When the Ga–P bond-breaking step in the wet etching of GaP (modeled by the Ga(OH)2(H2O)-PH2 cluster) by CH3COOH(aq) (with 3 extra explicit water molecules and 1 M etchant, route where the new group first attaches to the metal) is calculated with ωB97M-V/C-PCM//B3LYP-D4 (remark: this method missed its lab check; the metal has fewer neighbors than in many solids, so may react far more easily than its film; the metal may hold too few waters; ωB97M-V's barriers on metals are below measured ones), the Gibbs energy barrier at 25 °C (largest rise from the reactants or any minimum reached first) is 72.7 kJ/mol and the log10 of the Eyring rate per bond in s⁻¹ (25 °C, 1 mol/L of etchant) is 0.1.

We ran LC-ωPBE-D3(BJ)/SMD//B3LYP-D4 on the reaction Si(OH)F2-OSiH3 + HO2⁻ (aq, Si-O cleavage, anion O-O bond kept, SiO2 cluster model) (explicit solvation by 3 further H2O, 1 mol dm⁻³ etchant, by an associative mechanism) (remark: this method missed its lab check) and found that its Gibbs energy barrier at 25 °C (largest rise from the reactants or any minimum reached first, even off the path) is 82.2 kJ/mol and its log10 of the Eyring rate per bond in s⁻¹ (25 °C, 1 mol/L of etchant) is -1.6.

We ran r2SCAN-D4/SMD//B3LYP-D4 on the aqueous cleavage of the Si-N bond of Si(SiH3)(NH2)2-NHSiH3 (a cluster model of silicon-rich nitride) by water (helped by H3PO4) (3 further explicit waters, etchant at 1 mol/L, a second alternative to the lowest path found, associative path) (remark: this method missed its lab check; ωB97M-V's Si-N barriers are far below those from measured etch rates) and found that its Gibbs energy barrier at 25 °C (largest rise from the reactants or any minimum reached first) is 61.5 kJ/mol.

When aqueous-phase scission of the germanium–silicon bond in Ge(SiH3)F2-SiH3 (a molecular model for SiGe) by the HF2⁻ ion (explicit solvation by 3 further H2O, 1 mol dm⁻³ etchant, by an associative mechanism) is calculated with LC-ωPBE-D3(BJ)/SMD//B3LYP-D4 (remark: this method missed its lab check; B3LYP-D4 and ωB97M-V disagree, so the saddle may be misplaced; ωB97M-V's barriers for Ge and SiGe are far above those from measured etch rates), the Gibbs energy barrier at 25 °C (largest rise from the reactants or any minimum reached first) is 161.8 kJ/mol and the log10 of the Eyring rate per bond in s⁻¹ (25 °C, 1 mol/L of etchant) is -15.6.

We ran ωB97M-V/SMD//B3LYP-D4 on the aqueous cleavage of the Zn-O bond of Zn(OH)(H2O)2-OZn(OH)(H2O)2 (a cluster model of an oxide of In, Ga, Zn or Sn, such as IGZO or ITO) by HF (3 further explicit waters, etchant at 1 mol/L, a path on which the metal first binds the new group) (remark: this method missed its lab check; the metal has fewer neighbors than in many solids, so may react far more easily than its film; the metal may hold too few waters; ωB97M-V's barriers on metals are below measured ones; forms with a further bridge, which can be much lower, were left out) and found that its Gibbs energy barrier at 25 °C (largest rise from the reactants or any minimum reached first) is 31.0 kJ/mol and its log10 of the Eyring rate per bond in s⁻¹ (25 °C, 1 mol/L of etchant) is 7.4.

When Si-Si scission by HF(aq) (Si model cluster: Si(SiH3)F2-SiH3) (1 further explicit water, etchant at 1 mol/L, direct path with no adduct) is calculated with DLPNO-CCSD(T)/CBS//B3LYP-D4 plus ωB97M-V/SMD solvation (remark: this method missed its lab check), the Gibbs energy barrier at 25 °C (largest rise from the reactants or any minimum reached first) is 129.5 kJ/mol and the log10 of the Eyring rate per bond in s⁻¹ (25 °C, 1 mol/L of etchant) is -9.9.

When the aqueous cleavage of the Si-Si bond of Si(BH3⁻)(SiH3)(OH)-SiH3 (a cluster model of silicon with boron) by water (3 additional explicit water molecules, pure water, direct pathway without an adduct, not the lowest path found) is calculated with DLPNO-CCSD(T)/CBS//B3LYP-D4 plus ωB97M-V/SMD solvation (remark: this method missed its lab check), the Gibbs energy barrier at 25 °C (largest rise from the reactants or any minimum reached first) is 135.7 kJ/mol.

When F⁻-promoted aqueous Si-Si hydrolysis in SiH(SiH3)2-SiH3 (Si cluster model) (explicit solvation by 3 further H2O, 1 mol dm⁻³ etchant, by an associative mechanism) is calculated with LC-ωPBE-D3(BJ)/SMD//B3LYP-D4 (remark: this method missed its lab check), the Gibbs energy barrier at 25 °C (largest rise from the reactants or any minimum reached first) is 139.2 kJ/mol and the log10 of the Eyring rate per bond in s⁻¹ (25 °C, 1 mol/L of etchant) is -11.6.

We ran PBE0-D3(BJ)/SMD//B3LYP-D4 on the aqueous cleavage of the In-P bond of InCl2(H2O)-PH2 (a cluster model of InP) by HF (3 further explicit waters, etchant at 1 mol/L, a path on which the metal first binds the new group) (remark: this method missed its lab check; the metal has fewer neighbors than in many solids, so may react far more easily than its film; the metal may hold too few waters; ωB97M-V's barriers on metals are below measured ones) and found that its Gibbs energy barrier at 25 °C (largest rise from the reactants or any minimum reached first) is 53.4 kJ/mol and its log10 of the Eyring rate per bond in s⁻¹ (25 °C, 1 mol/L of etchant) is 3.4.

When the aqueous cleavage of the Ge-Ge bond of GeH(GeH3)(OH)-GeH3 (a cluster model of germanium) by OH⁻ (3 further explicit waters, etchant at 1 mol/L, an alternative to the lowest path found, direct path with no adduct) is calculated with ωB97M-V/SMD//B3LYP-D4 (remark: this method missed its lab check; ωB97M-V's barriers for Ge and SiGe are far above those from measured etch rates), the Gibbs energy barrier at 25 °C (largest rise from the reactants or any minimum reached first) is 78.8 kJ/mol.

We ran ωB97M-V/C-PCM//B3LYP-D4 on the H2SO4-induced splitting of the Si–N bond in a water-solvated silicon nitride cluster (Si(NHSiH3)3-NH2) (associative alternative to the most favorable pathway found, 1 M etchant as a preformed complex, 3 added explicit waters) (remark: this method missed its lab check; rough, as a constrained structure stands in for a saddle; ωB97M-V's Si-N barriers are far below those from measured etch rates) and found that its Gibbs energy barrier at 25 °C (largest rise from the reactants or any minimum reached first) is 63.5 kJ/mol.

We ran ωB97M-V/SMD//B3LYP-D4 on H2O2-mediated Y–O bond scission in the Y2O3 model cluster Y(OH)F(H2O)-OY(OH)2(H2O) in water without cleavage of the etchant's O–O bond (alternative path (not the lowest found) with the incoming ligand adding to the metal first, 3 extra explicit waters, 1 M etchant) (remark: this method missed its lab check; the metal has fewer neighbors than in many solids, so may react far more easily than its film; the metal may hold too few waters; ωB97M-V's barriers on metals are below measured ones; forms with a further bridge, which can be much lower, were left out) and found that its Gibbs energy barrier at 25 °C (largest rise from the reactants or any minimum reached first) is 48.5 kJ/mol.

When OH⁻ attack on the phosphosilicate glass (PSG) model cluster PO(OH)2-OPO(OH)2 in water with rupture of the P–O bond (reactants plus 3 explicit H2O, etchant conc. 1 M, dissociative mechanism) is calculated with ωB97M-V/SMD//B3LYP-D4 (remark: this method missed its lab check), the Gibbs energy barrier at 25 °C (largest rise from the reactants or any minimum reached first) is 110.9 kJ/mol and the log10 of the Eyring rate per bond in s⁻¹ (25 °C, 1 mol/L of etchant) is -6.6.

We ran ωB97M-V/SMD//B3LYP-D4 on the aqueous reaction between the OH⁻ anion and SiCl3-Cl that breaks the Si–Cl bond (explicit solvation by 3 further H2O, 1 mol dm⁻³ etchant, by an associative mechanism) (remark: this method missed its lab check) and found that its Gibbs energy barrier at 25 °C (largest rise from the reactants or any minimum reached first) is 51.1 kJ/mol, its log10 of the Eyring rate per bond in s⁻¹ (25 °C, 1 mol/L of etchant) is 3.8 and its log10 of the second-order Eyring rate constant per bond in L mol⁻¹ s⁻¹ (25 °C, dilute limit) is 3.8.

We ran PBE0-D3(BJ)/SMD//B3LYP-D4 on the acidic hydrolysis of Ge(OH)3-Cl with H3O⁺ in aqueous solution (Ge–Cl bond scission) (explicit solvation by 3 further H2O, 1 mol dm⁻³ etchant, by an associative mechanism) (remark: this method missed its lab check; probably too high, as the hydronium must stay beside the bond) and found that its Gibbs energy barrier at 25 °C (largest rise from the reactants or any minimum reached first) is 76.3 kJ/mol and its log10 of the Eyring rate per bond in s⁻¹ (25 °C, 1 mol/L of etchant) is -0.6.

We ran DLPNO-CCSD(T)/CBS//B3LYP-D4 plus ωB97M-V/SMD solvation on the breaking of the silicon–oxygen bond of SiF3-OSiH3, a cluster mimicking SiO2, by the F⁻ anion with the NH4⁺ cation in water (1 M pre-complexed etchant, +3 explicit H2O, associative route) (remark: this method missed its lab check) and found that its Gibbs energy barrier at 25 °C (largest rise from the reactants or any minimum reached first) is 49.6 kJ/mol and its log10 of the Eyring rate per bond in s⁻¹ (25 °C, 1 mol/L of preassociated etchant) is 4.1.

When the aqueous cleavage of the Si-O bond of Si(OSiH3)F2-OSiH3 (a cluster model of SiO2) by F⁻ with NH4⁺ (3 further explicit waters, etchant at 1 mol/L, its parts already together, an alternative to the lowest path found, associative path) is calculated with ωB97M-V/SMD//B3LYP-D4 (remark: this method missed its lab check), the Gibbs energy barrier at 25 °C (largest rise from the reactants or any minimum reached first) is 54.2 kJ/mol.

When aqueous-phase scission of the silicon–oxygen bond in Si(OH)3-OSi(OH)3 (a molecular model for SiO2) by the HF2⁻ ion (explicit solvation by 6 further H2O, 1 mol dm⁻³ etchant, by an associative mechanism) is calculated with r2SCAN-D4/SMD//B3LYP-D4 (remark: this method missed its lab check), the Gibbs energy barrier at 25 °C (largest rise from the reactants or any minimum reached first) is 46.8 kJ/mol and the log10 of the Eyring rate per bond in s⁻¹ (25 °C, 1 mol/L of etchant) is 4.6.

When Si-O bond breaking by acid hydrolysis (H3O⁺, aqueous) in the Si(OSiH3)3-OSiH3 cluster model of SiO2 (3 additional H2O treated explicitly, etchant at 1 mol dm⁻³, associative route as a second alternative to the lowest found) is calculated with ωB97M-V/C-PCM//B3LYP-D4 (remark: this method missed its lab check; probably too high, as the hydronium must stay beside the bond), the Gibbs energy barrier at 25 °C (largest rise from the reactants or any minimum reached first) is 102.4 kJ/mol.

When the aqueous cleavage of the W-O bond of WO2(OH)-OWO2OH (a cluster model of WO3) by acid hydrolysis with H3O⁺ (3 further explicit waters, etchant at 1 mol/L, hydrolysis) is calculated with r2SCAN-D4/SMD//B3LYP-D4 (remark: this method missed its lab check; probably too high, as the hydronium must stay beside the bond; the metal has fewer neighbors than in many solids, so may react far more easily than its film; the metal may hold too few waters; ωB97M-V's barriers on metals are below measured ones; forms with a further bridge, which can be much lower, were left out), the Gibbs energy barrier at 25 °C (largest rise from the reactants or any minimum reached first) is 51.0 kJ/mol and the log10 of the Eyring rate per bond in s⁻¹ (25 °C, 1 mol/L of etchant) is 3.9.

When acid attack by aqueous H3O⁺ on the silicon nitride model cluster Si(OH)3-NH2 with hydrolysis of its Si–N bond (explicit solvation by 6 further H2O, 1 mol dm⁻³ etchant, by an associative mechanism) is calculated with r2SCAN-D4/SMD//B3LYP-D4 (remark: this method missed its lab check; ωB97M-V's Si-N barriers are far below those from measured etch rates), the Gibbs energy barrier at 25 °C (largest rise from the reactants or any minimum reached first) is 20.7 kJ/mol and the log10 of the Eyring rate per bond in s⁻¹ (25 °C, 1 mol/L of etchant) is 9.2.

We ran PBE0-D3(BJ)/SMD//B3LYP-D4 on the H3PO4-induced splitting of the Si–N bond in a water-solvated silicon nitride cluster (Si(NH2)F2-NH2) (explicit solvation by 3 further H2O, 1 mol dm⁻³ etchant, by an associative mechanism) (remark: this method missed its lab check; ωB97M-V's Si-N barriers are far below those from measured etch rates) and found that its Gibbs energy barrier at 25 °C (largest rise from the reactants or any minimum reached first) is 57.8 kJ/mol and its log10 of the Eyring rate per bond in s⁻¹ (25 °C, 1 mol/L of etchant) is 2.7.

When Ge(SiH3)3-H + HF (Ge-H cleavage in water, SiGe cluster model) (1 M etchant, +3 explicit H2O, direct reaction, no adduct formed) is calculated with LC-ωPBE-D3(BJ)/SMD//B3LYP-D4 (remark: this method missed its lab check; ωB97M-V's barriers for Ge and SiGe are far above those from measured etch rates), the Gibbs energy barrier at 25 °C (largest rise from the reactants or any minimum reached first) is 151.3 kJ/mol and the log10 of the Eyring rate per bond in s⁻¹ (25 °C, 1 mol/L of etchant) is -13.7.

When aqueous-phase scission of the silicon–oxygen bond in Si(OH)F2-OSiH3 (a molecular model for SiO2) by the HF2⁻ ion (explicit solvation by 6 further H2O, 1 mol dm⁻³ etchant, by an associative mechanism) is calculated with ωB97M-V/SMD//B3LYP-D4 (remark: this method missed its lab check), the Gibbs energy barrier at 25 °C (largest rise from the reactants or any minimum reached first, even off the path) is 29.4 kJ/mol and the log10 of the Eyring rate per bond in s⁻¹ (25 °C, 1 mol/L of etchant) is 7.6.